With r²SCAN+D3(BJ), we obtain for C$_{3}$I$_{3}$N$_{3}$ (space group R$\bar{3}$c) (at 3 GPa) a CBM effective mass of 0.92 mₑ.
With MACE-MPA-0 (machine-learned potential), we obtain for Ga$_{2}$Al$_{2}$PSb$_{3}$ (space group C2) a formation enthalpy of -0.23 eV/atom.
Calculations on Sn$_{3}$O$_{4}$ (space group P2$_{1}$/c) (+1.5% biaxial strain in the (100) plane) with rev-vdW-DF2 yield a calculated E$_{g}$ (direct) of 2.423 eV.
With vdW-DF2, we obtain for RuIr$_{2}$Co$_{2}$ (space group P$\bar{3}$m1) (spins parallel) a largest single-site spin moment (m$_{max}$) of 1.698 μ_B.
With PET-MAD-S 1.6 (machine-learned potential), we obtain for InGa$_{2}$Sc$_{3}$N$_{6}$ (space group Amm2) (+1% biaxial strain in the (001) plane) an elastic strain energy of 1.726 meV per atom and a mean in-plane stress (negative in compression) of 2.193 GPa.
Calculations on Ru$_{2}$AgCu$_{3}$ (space group Amm2) (+3% uniaxial strain along [001]) with AM05 yield a calculated VBM–CBM gap of 0.00 eV.
With HSE06, we obtain for Co2Rh3Pt2 (space group C2/m) a calculated VBM–CBM gap of 0.00 eV.
Calculations on BaSrCu3O5 (space group C2/m) (C2/m order with 100% unlike pairs) with LDA yield a mean density of states in a window of roughly ±0.4 eV centred on E$_{F}$ of 0.318 states/eV per atom.
Calculations on Mo$_{3}$B$_{4}$ (space group Immm) (on the lattice of Cr3B4) with r²SCAN+rVV10 yield a mean density of states in a window of roughly ±0.2 eV centred on E$_{F}$ of 0.318 states/eV per atom.
Calculations on CuMoSe$_{4}$ (space group P$\bar{1}$) (P-1 order with 67% unlike pairs) with r²SCAN yield a formation enthalpy of -0.21 eV/atom.
Calculations on Pb$_{6}$ZnSTe$_{6}$ (space group R3m) with HSE06 yield a calculated VBM–CBM gap of 0.69 eV.
Calculations on Nb2MoSe4Te2 (space group P3m1) with rev-vdW-DF2 yield a mean density of states in a window of roughly ±0.2 eV centred on E$_{F}$ of 0.835 states/eV per atom.
Calculations on Li$_{2}$TlGaSe$_{4}$ (space group I$\bar{4}$2m) with PET-MAD-S 1.6 (machine-learned potential) yield a polycrystalline shear modulus in the Voigt-Reuss-Hill approximation of 17.87 GPa, an E$_{VRH}$ of 46.19 GPa, a c$_{11}$ of 55.52 GPa, a c$_{12}$ of 36.04 GPa, a c$_{13}$ of 26.52 GPa and a c$_{33}$ of 48.09 GPa.
With PBEsol+SOC, we obtain for MnIrNiAl (space group Pmmm) a total magnetic moment per atom of 1.08 μB per atom.
Calculations on K5CuO2Te (space group P4/mmm) with GGA-PBEsol yield a formation enthalpy of -1.10 eV/atom.
Calculations on PdIn (space group Pm$\bar{3}$m) (+2.4% biaxial strain in the (110) plane) with HSE06 yield a mean density of states in a window of roughly ±0.2 eV centred on E$_{F}$ of 0.257 states/eV per atom and a Fermi-surface average of v$_{F}$ of 13.90 10⁵ m/s.